At the r²SCAN on HSE06 geometries level, a substitutional Sn impurity at the Mg site in MgO (charge +1, spin 1/2, about Oh symmetry, nucleus: Mg with 6 O at 2.09 to 2.11 Å, 5.96 Å from the atom with the most spin, mean of 12 alike) (remark: this charge is never the stable one; the isotropic part lacks core polarization) shows an isotropic ²⁵Mg hyperfine coupling a of -0.68 MHz and an axial ²⁵Mg hyperfine coupling b (A∥ = a + 2b) of -0.02 MHz.
According to HSE06-D3(BJ)//r²SCAN+rVV10, the reaction O-H* + InMe2(dmp) → O-InMe(dmp)* + CH4 (first ligand exchange; dmp = 3-dimethylaminopropyl) on hydroxylated bixbyite In2O3(111), with 3.4 bridging OH per nm² (1.78 nm² cell) (remark: not checked against measurements; a bond of the adsorbed molecule has already changed) has an adsorption energy before reaction (negative if bound) of -1.59 eV.
At the HSE06 ΔSCF on r²SCAN+rVV10 geometries level, an F atom (bonded to W, and to Al of the surface; accepting an H bond from N) of intact adsorbed WF6 on AlN(10-10) slab with each top Al terminated by a single OH and each top N by a single H (adsorbed at an areal density of 1.08/nm²) (remark: its lab check passed, but had no case like this; the surface is metastable, as it has a lower form; partly dissociated, with a bond stretched by over 18%; at best metastable, as a reacted form is lower; a bond of the surface opens) shows a core-level F 1s binding energy (from the vacuum level of the adsorbate-free surface, calibrated to one measured line) of 690.88 eV.
According to r²SCAN+rVV10, initially bare Al(100), after adsorbing 6.3 S per nm² (1.27 nm² cell) (remark: a rebuilt layer, which a real surface needn't reach; from a provisional projection) has a mean S-Al ICOHP (added S bonded to 3 Al) of -4.65 eV and a mean S-Al bond order ICOBI (added S bonded to 3 Al) of 0.66.
At the r²SCAN+rVV10//rev-vdW-DF2 level, CHNH* dissociation to CH* + NH* on NiAl(100)-Al (remark: the same calculation in rev-vdW-DF2 missed its lab check) shows an activation barrier from the adsorbed reactant of 1.19 eV.
According to harmonic transition-state theory on optB88-vdW//rev-vdW-DF2, the reaction Ir(C2H4)2(acac)* + O* → Ir(CH3C(O)CHC(CH2)O)(C2H4)2* + OH* on Ir(100) (acac: acetylacetonate) (remark: the same calculation in rev-vdW-DF2 missed its lab check on barriers; a bond is so stretched that an adsorbate may be little more than its pieces) has a log10 of the backward rate constant in s⁻¹ (300 °C, per site at unit coverages) of -1.8.
At the PBEsol + Landauer transport level, Sn at the Σ9 (114)[1-10] symmetric tilt grain boundary in fcc Rh (substitutional solute on the Rh site, 3.26 atoms nm⁻²) (remark: the same calculation in r2SCAN missed its lab check on pure metals' clean boundaries; may not be converged) shows a specific resistance added to the clean boundary's of 0.183 fΩ m², a specific resistance of 0.602 fΩ m², a mean electron reflection probability of 58.7 % and a Landauer conductance per area of 0.9743 ×10¹⁵ S/m².
At the PBEsol on rescaled r²SCAN geometries level, a free-standing wire, 0.58 nm across and running along [0001], of Ti [P6_3/mmc] (longitudinal transport at 300 K, 7 atoms per period) (remark: not checked against measurements; partly reconstructed from the ideal cut; a lower magnetic state may have been missed) shows a ballistic conductance of 1.84 G₀, a ballistic conductance per cross-sectional area of 0.557 ×10¹⁵ S/m², a ratio to the bulk's ballistic conductance per area of 0.754, a ratio to the bulk's conductivity (at the same constant relaxation time) of 0.466 and a share of the ballistic conductance in the majority spin channel of 53 %.
According to ωB97M-V/C-PCM//B3LYP-D4 with no outer waters and a literature proton hydration energy, the solution-phase equilibrium [Ru(C2H4NO2)2(H2O)2]⁺ ⇄ [Ru(C2H4NO2)2(OH)(H2O)] + H⁺ (solvent: water) (ligand, in any protonation state: glycinate) (remark: the same calculation in ωB97M-V/SMD missed its lab check) has a pKa at 25 °C of 0.8.
At the transition-state theory on rev-vdW-DF2//r²SCAN+rVV10 level, the reaction O-Mn(C5H5)* + HCOOH → O-Mn(O2CH)* + CpH (co-reactant's ligand exchange; following O-H* + MnCp2 → O-Mn(C5H5)* + CpH; the grafted Mn is bonded to one O and one OH of the surface) on α-cristobalite SiO2(101) with 4.9 Q3 silanols (single Si-OH) per nm² (1.63 nm² simulation cell) (remark: r2SCAN+rVV10 missed its lab check on barriers; the products lie above the transition state; the reference surface isn't in its lowest form; the reference surface relaxed to a lower form; the surface rearranged as it relaxed) shows a log10 of the rate constant of crossing the barrier in s⁻¹ (from the adsorbed state, 100 °C) of 9.7, a log10 of the rate constant of crossing the barrier in s⁻¹ (from the adsorbed state, 200 °C) of 10.4, a log10 of the rate constant of crossing the barrier in s⁻¹ (from the adsorbed state, 300 °C) of 10.9 and a log10 of the rate constant of crossing the barrier in s⁻¹ (from the adsorbed state, 400 °C) of 11.2.
According to r2SCAN, an α-In2Se3-type monolayer of AlGaSeTe2 with Te-Al-Se-Ga-Te stacking from the bottom (polarization-flipped form with the fourfold metal on top, at the lattice of the polar form with the fourfold metal at the bottom) (remark: not checked against measurements; the polar form is unstable) has an electrostatic potential step (vacuum above minus below) of 1.427 V.
According to PBEsol with spin-orbit coupling, 1L CuInP2Se6 (CuInP2S6 prototype) (biaxial strain ε = -1%, optimized from a polar starting geometry, P↑) (remark: not checked against measurements) has a valence band maximum relative to the vacuum above (at Γ) of -5.212 eV and a conduction band minimum relative to the vacuum above (at Γ) of -4.245 eV.
According to HSE06 on r²SCAN geometries, an H atom (of a hydroxyl; nearest O at 0.992 and 1.80 Å; its O has In at 2.09 Å (which has 5 O), In at 2.14 Å (6 O), In at 2.55 Å (6 O)) at interstitial H (charge +1; as a hydroxyl; nearest metals In at 2.5 Å, In at 2.5 Å, In at 2.8 Å, In at 3.0 Å and In at 3.1 Å) in amorphous In-Ga oxide (In:Ga = 2:1) (remark: such values missed their lab check, which had only other elements; a learned potential made the glass) has a quadrupole coupling C_Q of ²H of 0.217 MHz and a field-gradient asymmetry η of 0.08.
According to optB88-vdW//rev-vdW-DF2, the reaction AlH3F* + RuF4* → RuHF4* + AlH2F* on Al/Ru-terminated RuAl(110) (remark: the same calculation in rev-vdW-DF2 missed its lab check; the path may rise further; only an estimate, as no saddle converged; further bonds break past the saddle) has an activation barrier from the separately adsorbed reactants of 0.47 eV.
According to r²SCAN ΔSCF on r²SCAN+rVV10 geometries, a Cl atom (bonded to 3 Pt of the surface) of the adsorbed product of the step SiH2Cl2 → SiH2Cl* + Cl* on Pt(111) (clean surface) (adsorbed at an areal density of 0.94/nm²) (remark: its lab check passed, but had no case like this; the program warned about the relaxation's electronic state; the product may have lower forms) has a core-level Cl 2p3/2 binding energy (from the Fermi level, calibrated to one measured line) of 198.41 eV.
At the r²SCAN+rVV10 level, ZrO2:Ho (Pca2₁, 6.25% cation-site substitution, 1.56% of O sites vacant for charge balance) (fully relaxed, single Zr30Ho2O63 SQS) shows an effective coordination number of Ho of 6.4, a mean bond length of Ho of 2.262 Å, an effective coordination number of Zr of 6.6, a mean bond length of Zr of 2.144 Å, an effective coordination number of O of 3.4 and a mean bond length of O of 2.148 Å.
At the rev-vdW-DF2 level, (CH3)2NNH2(ads) on Cl-precovered Ru(0001) with an Cl areal density of 5.9 × 10^14 cm⁻² (periodic surface cell of 1.02 square nanometres) shows a net Bader charge on the adsorbate of 0.17 e, a work function change on adsorption of -0.82 eV and a highest harmonic wavenumber of the adsorbate of 3279 cm-1.
According to TASK, H_i near the a-HfO2/a-Al2O3 interface (on the a-Al2O3 side, 1.9 Å from interface 1, bonds: 1 O at charge +1, 2 Al at charge -1) (remark: one site in one model; the H stays a proton, with its electrons on the stack's own atoms; not converged with the cell's size; the same calculation in HSE06 missed its lab check) has an effective correlation energy U (charge 0) of -3.93 eV.
According to r²SCAN on r²SCAN+rVV10 geometries, a Cl atom (bonded to Ga of the surface) of reacted Cl2 (split into Cl (on As) and Cl (on Ga)) on bare GaAs(110) (coverage 0.74 per nm²) (remark: other products may be lower) has a Bader charge of Cl (ground state) of -0.61 e, a Bader charge of Cl (with the core hole, counting its charge) of 0.07 e and an adsorbate's gain of Bader electrons with the core hole (which overstates the charge transfer) of 0.30.
At the PBEsol level, the band of the antisymmetric C-H stretch of CH3 bonded to Si (6 modes per cell) at the reacting site after the step SiMe3(NMe2) → SiMe3* + NMe2* on Cu(111) (clean) (slab model with a cell area of 0.9 nm²) (remark: the product may have lower forms) shows a mean length of the stretching bonds of 1.105 Å.
At the r²SCAN-D4/SMD//B3LYP-D4 level, the aqueous cleavage of the Si-B bond of SiH2(OH)-BH3⁻ (a cluster model of boron-doped silicon) by HF2⁻ with NH4⁺ (3 extra explicit H2O, [preassociated etchant] = 1 M, direct route, no adduct) (remark: this method missed its lab check; the change with temperature is unreliable) shows a log10 of the Eyring rate per bond in s⁻¹ (80 °C, 1 mol/L of preassociated etchant) of 0.3.
According to r2SCAN, a Ga atom (bonded to 4 O; 2.80 Å from the defect) at interstitial H (charge +1; as a hydroxyl; nearest metals Zn at 2.4 Å, Ga at 2.5 Å, Ga at 2.8 Å, Ga at 2.8 Å and Ga at 2.9 Å) in amorphous Ga-Zn oxide (Ga:Zn = 2:1) (remark: not checked against measurements; a learned potential made the glass; includes a lasting rearrangement of the glass; without the cell's charged background, about 0.2 eV higher per unit of positive charge; with the core hole its sign may differ) has an initial-state Ga 1s binding-energy shift (relative to its element's mean in the defect-free film) of -0.11 eV and an initial-state Ga 1s binding-energy shift (relative to the same atom without the defect) of 0.10 eV.
At the rev-vdW-DF2 level, a 2-atom Mo cluster on bare β-Si3N4(0001) (lowest form found, unreacted with the surface) (remark: the same calculation in r2SCAN+rVV10 missed its lab check; an atom lies within the surface; the intact adatom is only metastable; the surface is metastable, as it has a lower form) shows a binding energy per atom against isolated adatoms (positive if bound) of 0.45 eV and an energy to detach one atom as an isolated adatom of 0.90 eV.
At the r2SCAN level, vacancy-assisted Ir migration in NbC [Fm-3m] (C-site substitutional–vacancy pair, vacancy also on the C site) (remark: this method missed its lab check) shows an activation energy of diffusion at a fixed vacancy concentration of 2.73 eV.
According to PW6B95-D3(BJ)//ωB97X-D3(BJ), the gas-phase ligand exchange Mo((CH3)3CN)2Cl2 + SiH3N(CH3)2 → Mo((CH3)3CN)2(N(CH3)2)Cl + SiH3Cl (remark: not checked against measurements) has an activation enthalpy at 298 K (from separated reactants, singlet path) of 9.2 kJ/mol.
According to HSE06-D3(BJ)//r²SCAN+rVV10, a neutral Te atom on P's site in GaP(001)-(2×2), H-covered (1 H atom per dimer, A_cell = 1.18 nm²) (remark: r2SCAN+rVV10 missed its lab check; its electronic state is in doubt; the dopant has lost some of that site's bonds) has a segregation energy from the ninth atomic layer to the top atomic layer (a threefold site next to one anion) (negative if favourable) of -1.63 eV.
At the ωB97M-V/SMD//B3LYP-D4 level, the aqueous oxidation of the Si-Si bond of SiH2-SiH2 in the ring SiH2(SiH2)4 (a cluster model of amorphous silicon) by peracetic acid (reactants plus 3 explicit H2O, etchant conc. 1 M, multistep oxidative route) (remark: this method missed its lab check) shows a Gibbs energy of the reactant complex relative to the separated reactants (25 °C) of 20.1 kJ/mol, a Gibbs energy of the intermediate relative to the separated reactants (adduct, 25 °C) of 95.4 kJ/mol, a Gibbs energy of the second transition state relative to the separated reactants (Si-O forms, Si-Si breaks, O-O breaks and H transfer, 25 °C) of 105.2 kJ/mol and a Gibbs energy of the product complex relative to the separated reactants (25 °C) of -471.0 kJ/mol.
At the binary-encounter-Bethe (BEB) theory on G0W0 levels//ωB97X-D3(BJ) level, gaseous HNEt2 (name: diethylamine) (remark: not checked against measurements) shows a total electron-impact ionization cross section at 70 eV of 14.6 Å², a total electron-impact ionization cross section at 100 eV of 14.2 Å², a total electron-impact ionization cross section at 200 eV of 11.2 Å², a total electron-impact ionization cross section at 500 eV of 6.55 Å² and a total electron-impact ionization cross section at 1000 eV of 3.96 Å².
At the r2SCAN level, Os interstitial migration in TiB2 [P6/mmm] shows a Bader charge of Os (in the lowest state) of -1.23 e, a magnetic moment of Os (in the lowest state) of 0 μB, a relaxation volume (in the lowest state) of 26.8 Å³, a shortest Os-B distance (in the lowest state) of 1.96 Å and a shortest Os-Ti distance (in the lowest state) of 2.54 Å.
At the PBEsol ΔSCF on HSE06 geometries level, an O atom (bonded to 2 Si at 1.64 to 1.66 Å with an angle of 144°; 3.7 Å from the defect's centre; 0.4 Å into the Si from the interface) at a Si dangling bond (backed by three Si, a model of the Pb1 centre) with added S (charge +1; at the interface) in a stack of SiO2 layer on the (001) surface of silicon (remark: atoms' shifts narrowly missed their lab check; one small model of the interface; includes this model's interface dipole) shows a core-level O 1s binding-energy shift (relative to the mean line inside the amorphous SiO2 without the defect) of -1.01 eV, an initial-state part of the O 1s shift (relative to the mean line inside the amorphous SiO2 without the defect) of 0.61 eV and a final-state (screening) part of the O 1s shift (relative to the mean line inside the amorphous SiO2 without the defect) of -1.62 eV.
At the r²SCAN on HSE06 geometries level, an interstitial Ta atom in sapphire (Al2O3) (charge +1, spin 1, about S6 symmetry, nucleus: Al with 6 O at 1.82 to 2.01 Å, 2.87 Å from the atom with the most spin, mean of 6 alike) shows a net spin on the atom (in its Voronoi cell) of 0.009 electrons.
At the HSE06 on r²SCAN geometries level, a Zn atom (bonded to 4 O; 3.88 Å from the defect) at an O vacancy holding one H (charge -1; as H on metal; the missing O was bonded to 1 In and 3 Zn; nearest metals Zn at 1.5 Å, Zn at 1.9 Å, In at 2.2 Å, Zn at 2.7 Å and Zn at 2.9 Å) in amorphous In-Zn oxide (In:Zn = 1:3) (remark: such values missed their lab check; a learned potential made the glass; it may ionize in a larger cell; metals trap two of the electrons, and in HSE06 such forms are almost never as stable as charge +1) shows a quadrupole coupling C_Q of ⁶⁷Zn of 18.7 MHz.